First-principles data

D022 TaAl₃ (I4/mmm) / revTPSS (remark: doubtful: it includes the strain energy of another functional's geometry) / E_form: -0.3 eV per atom; vs expt.: formation enthalpy = -95.3 kJ/mol (298 K, Knudsen effusion mass spectrometry)